Computed values

formula & symmetry & system & theory & remark & maximum zone-center phonon frequency (no LO-TO splitting) [cm⁻¹] \\
\hline
trigonal aluminium arsenate (AlAsO$_{4}$) & No. 152 & +1.5% biaxial strain in the (0001) plane, other dimensions held & r²SCAN & without LO-TO splitting & 1027 \\
Al4AsSb3 & Amm2 & - & r²SCAN & without LO-TO splitting & 356 \\
tetragonal Fe$_{2}$CrCSn & No. 123 & +3% uniaxial strain along [001], other dimensions held & HSE & doubtful; without LO-TO splitting & 590 \\
orthorhombic Mo$_{3}$Ge$_{2}$Si$_{4}$ & No. 21 & - & SevenNet-l3i5 (machine-learned potential) & without LO-TO splitting & 357 \\
monoclinic Cd$_{6}$S$_{5}$Se & No. 12 & - & PET-MAD-S 1.6 (machine-learned potential) & without LO-TO splitting & 277 \\
tetragonal AgCuIn$_{2}$Se$_{4}$ & No. 82 & at 4 GPa & GGA-PBEsol & without LO-TO splitting & 232 \\
tetragonal Zr$_{4}$Nb$_{4}$SiGe$_{3}$ & No. 107 & - & PET-MAD-S 1.6 (machine-learned potential) & without LO-TO splitting & 318 \\
monoclinic GeSi$_{7}$ & No. 8 & -2.4% biaxial strain in the (001) plane, other dimensions held & Tersoff (force field) & without LO-TO splitting & 567 \\